Calculated properties

Task: estimate the RPBE//r²SCAN+rVV10 result for the etch step (*O)2SnF2 + HF(g) + H2O(g) → (*O)SnF3···*OH + H2O(g) (HF adding across the Sn-O back bond, with H2O as the proton's relay; once the site has reacted with 1 HF; Sn in place of the reacting Si atom; the site also has a dative bond to *OH) on hydroxylated α-cristobalite SiO2(101) (4.9 OH/nm², single silanols) (1.63 nm² cell) (remark: r2SCAN+rVV10 missed its lab check on barriers; a barrierless path may exist; a higher saddle may lie on the way; the saddle covers only a later part of the step).
Answer: activation barrier with respect to the path's initial configuration 0.59 eV, transition-state energy relative to the separated reactants -0.25 eV and overall barrier height (greatest energy of any state above any preceding one, desorption steps included) 0.59 eV

Task: estimate the r²SCAN+rVV10 result for the reaction N-H* + SiH2(NEt2)2 → N-SiH(NEt2)2* + H2 (SiH2(NEt2)2 = bis(diethylamino)silane) on a-Si3N4 with an areal density of 4.3 per nm² for NH2 and 4.3 per nm² for NH (2.33 nm² cell) (remark: this method missed its lab check on barriers; its edge-sharing tetrahedra may be unusually reactive; one patch of a glass that a learned potential made; the slab has a lower form).
Answer: ΔE‡ (from the adsorbed state) 1.48 eV and transition-state energy relative to the separated reactants 0.57 eV

Q: What does HSE06-D3(BJ)//r²SCAN+rVV10 give for the reaction Si-H* + HfCl4 → Si-Cl* + HfHCl3 on dimerized Si(100)-(2×1) surface saturated with one H atom per dimer atom (1.18 nm² cell) (remark: r2SCAN+rVV10 missed its lab check on barriers)?
A: The ΔE‡ (from the adsorbed state) is 1.15 eV and the transition-state energy relative to the separated reactants is 0.46 eV.

Q: What does r²SCAN+rVV10 give for the etch step F2(g) → F (on a further Si) + F (on the site's own Si), with the surface's Ge-Si (the named bond) parted (the first reaction of F2 near the Si-Ge back bond of (*Ge)2(*GeH)SiH) on (2×1) Si0.5Ge0.5(100) with one hydrogen atom chemisorbed on each atom of the surface dimers (at a site with one Ge that starts bonded to Si at 2.39, Si at 2.40, Si at 2.44 and Ge at 2.45 Å, 1.22 nm² cell) (remark: this method missed its lab check on barriers; another bond may react more easily; no saddle was found; one random arrangement of the alloy)?
A: The activation barrier with respect to the path's initial configuration is 0.00 eV.

Q: What does r²SCAN+rVV10 give for the reaction F* + MoOCl4 → MoOFCl4* (bound by one of its O in the place of that F) on Al2O3 (amorphous, 7.2 surface F per nm²) (1.11 nm² cell) (remark: this method missed its lab check on barriers; includes a rearrangement of the surface; one patch of a glass that a learned potential made; the slab has a lower form)?
A: The ΔE‡ (from the adsorbed state) is 1.07 eV.

Task: estimate the HSE06-D3(BJ)//r²SCAN+rVV10 with a CCSD(T) cluster correction result for the reaction SiCl2(g) + Cl* → SiCl3* (insertion in a surface bond) at a surface Ge atom on Cl-covered Ge(111) (1.25 nm² cell) (remark: not checked against measurements).
Answer: transition-state energy relative to the adsorbed state 0.63 eV, transition-state energy relative to the separated reactants 0.30 eV, Ea,rev 1.89 eV and effective energy barrier (largest climb from any state to any later state on the path) 0.63 eV